Computed values

DFT (PBEsol) run on In₃BSbPAs₂ (Cm) finished: S-wave velocity of the polycrystalline material = 2.073 km/s, elastic-constant Debye temperature TD = 237.7 K